Compound & Case & Theory & Remark & Result \\
\hline
amorphous indium gallium zinc oxide with an atomic ratio of In:Ga:Zn = 1:1:4 & O atom (of a hydroxyl; neighbours Zn at 1.97 Å (which has 5 O), Zn at 2.07 Å (5 O), Zn at 2.09 Å (5 O); H at 0.970 Å; 0.97 Å from the defect) at interstitial H (charge +1; as a hydroxyl; nearest metals Zn at 2.4 Å, Zn at 2.4 Å, Zn at 2.5 Å, Zn at 2.7 Å and In at 2.7 Å), spectral broadening 1 eV, measured ZnO peak used as the energy calibration standard & r²SCAN with a full core hole & such values missed their lab check; a learned potential made the glass & X-ray absorption onset E_onset at the O K edge (0.25 Mb criterion) 533.54 eV; O K-edge absorption centroid position in the 528–548 eV window 539.65 eV; O K-edge NEXAFS peak position (1st of 2) 538.5 eV; O K-edge XAS peak position (peak 2 of 2) 543.6 eV \\
a-In-Zn-O (cation ratio In:Zn = 1:1) & O atom (neighbours Zn at 1.89 Å (which has 4 O), Zn at 1.96 Å (5 O), In at 2.06 Å (5 O)), quenched, defect-free, sample ID 5, 1 eV broadening applied, energy calibrant: measured ZnO peak & r²SCAN with half a core hole & such values missed their lab check; a learned potential made the glass & X-ray absorption onset E_onset at the O K edge (0.25 Mb criterion) 531.05 eV; O K-edge absorption centroid position in the 528–548 eV window 538.68 eV; O K-edge NEXAFS peak position (1st of 3) 533.7 eV; O K-edge XAS peak position (peak 2 of 3) 536.4 eV; energy of the 3rd of 3 peaks in the O K-edge XAS spectrum 542.1 eV \\
a-In-Zn-O (cation ratio In:Zn = 1:5) & O atom (neighbours Zn at 1.97 Å (which has 4 O), Zn at 2.01 Å (4 O), In at 2.11 Å (5 O), In at 2.22 Å (5 O)), quenched, defect-free, sample ID 3, 1 eV broadening applied, energy calibrant: measured ZnO peak & LAK with a full core hole on r²SCAN geometries & such values missed their lab check; a learned potential made the glass & X-ray absorption onset E_onset at the O K edge (0.25 Mb criterion) 531.56 eV; O K-edge absorption centroid position in the 528–548 eV window 538.61 eV; O K-edge NEXAFS peak position (1st of 3) 535.5 eV; O K-edge XAS peak position (peak 2 of 3) 537.3 eV; energy of the 3rd of 3 peaks in the O K-edge XAS spectrum 544.4 eV \\
amorphous In-Ga-Zn oxide (In:Ga:Zn = 2:3:1) & O atom (neighbours Zn at 2.00 Å (which has 4 O), Ga at 2.05 Å (5 O), In at 2.15 Å (6 O), In at 2.32 Å (6 O)), defect-free, quenched sample 2, 1 eV broadening, energy scale calibrated to ZnO's measured peak & LAK with a full core hole on r²SCAN geometries & such values missed their lab check; a learned potential made the glass & X-ray absorption onset E_onset at the O K edge (0.25 Mb criterion) 532.24 eV; O K-edge absorption centroid position in the 528–548 eV window 538.16 eV; O K-edge NEXAFS peak position (1st of 3) 534.3 eV; O K-edge XAS peak position (peak 2 of 3) 539.6 eV; energy of the 3rd of 3 peaks in the O K-edge XAS spectrum 547.0 eV \\